{"compound": "silicon", "system": "(001)-oriented film, t ≈ 10 Å, outermost Si atoms replaced with Pb", "method": "optB88-vdW", "remark": "doubtful", "density of states within about 0.2 eV of the Fermi level [states/eV per atom]": 0.336}